Simulation summary

* cubic Ga6Pt7Mg4 [Im-3m]: DFT-r2SCAN wavelength of the reflectance dip 530 nm, reflectivity at the dip 47 %
* tetragonal Sn2ZnMgBa [I-4m2]: DFT-r2SCAN wavelength of the reflectance dip 440 nm, reflectivity at the dip 52 %